First-principles data

Pt5Pd in Cmmm | BLYP | density of electronic states g(E) within roughly 0.2 eV on either side of the Fermi level 2.047 states/eV per atom
rock-salt hafnium nitride in Fm-3m, [110], [001] shear strain component = +1.8% | LAK | density of electronic states g(E) within roughly 0.2 eV on either side of the Fermi level 0.298 states/eV per atom | mean Fermi velocity ⟨vF⟩ 10.95 10⁵ m/s | strain energy Es 1.440 meV per atom | shear stress τ 2.044 GPa
Ag-Mg-Zn compound AgMg3Zn2 in Amm2 | vdW-DF3-opt2 | density of electronic states g(E) within roughly 0.2 eV on either side of the Fermi level 0.265 states/eV per atom
Pb2Fe2OS2F2 in I4/mmm, under biaxial strain of -3% in the (001) plane, other dimensions fixed | r2SCAN+rVV10 (remark: doubtful: the run may have ended in a false, metastable or unconverged electronic or spin state) | density of electronic states g(E) within roughly 0.2 eV on either side of the Fermi level 0.224 states/eV per atom | spin polarisation near the Fermi level -91.78 %
ordered Nb0.4Ta0.6 in C2/m | PBEsol | density of electronic states g(E) within roughly 0.2 eV on either side of the Fermi level 1.388 states/eV per atom | Voigt–Reuss–Hill shear modulus 58.45 GPa | Hill Young's modulus EH 159.6 GPa | Poisson's ratio (Hill) 0.366 | polycrystalline longitudinal elastic wave velocity vl 4.481 km s⁻¹ | polycrystalline transverse sound velocity 2.062 km s⁻¹
ordered AgGaS1.5Se0.5 in R3m | optB88-vdW | density of electronic states g(E) within roughly 0.2 eV on either side of the Fermi level 0.402 states/eV per atom
ordered In0.5Ga0.5P0.5Sb0.5 in P3m1 | PBEsol+SOC | density of electronic states g(E) within roughly 0.2 eV on either side of the Fermi level 0.136 states/eV per atom
SrPdP in P-6m2 | rSCAN | density of electronic states g(E) within roughly 0.2 eV on either side of the Fermi level 0.441 states/eV per atom | mean Fermi velocity ⟨vF⟩ 6.104 10⁵ m/s
V2Si (vanadium silicide) in I4/mcm, in the unit cell of Mo2Si | HSE06 | density of electronic states g(E) within roughly 0.2 eV on either side of the Fermi level 0.613 states/eV per atom
NbMo3C2N2 in P-3m1 | HSE06 | density of electronic states g(E) within roughly 0.2 eV on either side of the Fermi level 0.193 states/eV per atom
Mg-Y-Pd compound Mg2YPd3 in P4/mmm | optB88-vdW | density of electronic states g(E) within roughly 0.2 eV on either side of the Fermi level 0.454 states/eV per atom
Ti4CO in P2/m | WC | density of electronic states g(E) within roughly 0.2 eV on either side of the Fermi level 0.971 states/eV per atom
ordered TaSi0.5Ge1.5 in C2 | PBEsol | density of electronic states g(E) within roughly 0.2 eV on either side of the Fermi level 0.366 states/eV per atom | Voigt–Reuss–Hill shear modulus 93.85 GPa | Hill Young's modulus EH 236.9 GPa | isotropically averaged Drude plasma energy 4.393 eV | direction-averaged resistivity scaling figure of merit (ρ0λ) 15.40 10⁻¹⁶ Ω m² | Poisson's ratio (Hill) 0.262
Ti-Au-Zn compound TiAu4Zn3 in P4/mmm | AM05 | density of electronic states g(E) within roughly 0.2 eV on either side of the Fermi level 0.481 states/eV per atom
TaIr5 in C2/m, on the lattice of TaPt5 | PBEsol | density of electronic states g(E) within roughly 0.2 eV on either side of the Fermi level 0.932 states/eV per atom
B2 PdCu in Pm-3m, -1.5% biaxial strain in the (111) plane, other dimensions held | r2SCAN | density of electronic states g(E) within roughly 0.2 eV on either side of the Fermi level 0.792 states/eV per atom | mean Fermi velocity ⟨vF⟩ 3.549 10⁵ m/s | strain energy Es 8.023 meV per atom | mean in-plane stress σ∥ (positive = tensile) -6.779 GPa
Ni-Au compound NiAu5 in Cmmm | HISS | density of electronic states g(E) within roughly 0.2 eV on either side of the Fermi level 0.257 states/eV per atom
Sr-Zn compound SrZn in Cmcm, in the unit cell of SrAl | AM05 | density of electronic states g(E) within roughly 0.2 eV on either side of the Fermi level 0.930 states/eV per atom | mean Fermi velocity ⟨vF⟩ 3.675 10⁵ m/s
YbIn2Sb2 (ytterbium indium antimonide) in P-3m1 | LDA | density of electronic states g(E) within roughly 0.2 eV on either side of the Fermi level 1.353 states/eV per atom
Ta3MoGeP3 in Amm2 | r2SCAN+D3(BJ)-ATM | density of electronic states g(E) within roughly 0.2 eV on either side of the Fermi level 0.231 states/eV per atom
Co-Ni-In compound CoNi2In3 in P4/mmm | r2SCAN | density of electronic states g(E) within roughly 0.2 eV on either side of the Fermi level 0.435 states/eV per atom | spin polarisation near the Fermi level -22.43 % | maximum site-projected spin moment 1.312 μB
Ti-Zn-Ga compound Ti2ZnGa in P4/mmm | r2SCAN+rVV10 | density of electronic states g(E) within roughly 0.2 eV on either side of the Fermi level 0.827 states/eV per atom | mean Fermi velocity ⟨vF⟩ 2.910 10⁵ m/s
Ta2WCO2 in Amm2 | PBEsol | density of electronic states g(E) within roughly 0.2 eV on either side of the Fermi level 0.527 states/eV per atom | isotropically averaged Drude plasma energy 3.989 eV | direction-averaged resistivity scaling figure of merit (ρ0λ) 11.55 10⁻¹⁶ Ω m²
Pt-Ni compound PtNi7 in Fm-3m | AM05 | density of electronic states g(E) within roughly 0.2 eV on either side of the Fermi level 1.631 states/eV per atom | spin polarisation near the Fermi level -75.63 % | maximum site-projected spin moment 0.752 μB